We ran r²SCAN+rVV10 on C15H12AgF3N4O3S (P-1) and found that its computed band gap is 3.16 eV.

We ran HSE06 on Cr4Mn2Zn3N3 (C2/c) and found that its computed band gap is 0.00 eV.

When FrVBr3 (P6_3/mmc) is calculated with HSE06, the computed band gap is 4.09 eV.

We ran HSE06 on Fe2(CO3)3 (R3) and found that its computed band gap is 3.47 eV.

When V3S5 (P-1) is calculated with HSE06, the computed band gap is 0.00 eV.

When RbIrH2Cl8 (P-1) is calculated with HSE06, the computed band gap is 1.21 eV.

We ran r2SCAN on Ba5Zn4In (P4/mmm) and found that its computed band gap is 0.00 eV.

We ran r²SCAN+rVV10 on Li2CuTaSe4 (P-42m) and found that its computed band gap is 2.08 eV.

When GaCr3VTe8 (R3m) is calculated with HSE06, the computed band gap is 0.00 eV.

We ran HSE06 on NpMoO4(OH)2 (P-1) and found that its computed band gap is 2.00 eV.

When SrSb2F10 (Cc) is calculated with HSE06, the computed band gap is 4.87 eV.

We ran r²SCAN+U on BaFe2O4 (barium monoferrite) (P6_322) and found that its computed band gap is 3.61 eV.

We ran HSE06 on LiCa3FeO6 (R-3c) and found that its computed band gap is 2.78 eV.

When NaBeInBr4 (P2_1/m) is calculated with HSE06, the computed band gap is 3.99 eV.

When Cd3In2F8 (C2/m) is calculated with HSE06, the computed band gap is 2.49 eV.

We ran HSE06 on C8H5BrO3 (P21/c) and found that its computed band gap is 3.10 eV.